Sr3IrO6 [P21/c] by hybrid DFT (HSE06) (remark: not the ground state) -> calculated widest band gap in the vicinity of the Fermi level 1.681 eV, calculated energy gap between occupied and unoccupied states 1.681 eV, largest on-site spin moment 1.486 μB
InAl3P4 [R3m], neutral interstitial lithium atom (Li_i), 32-site supercell by hybrid DFT (HSE06) -> calculated widest band gap in the vicinity of the Fermi level 1.788 eV, calculated energy gap between occupied and unoccupied states 0.000 eV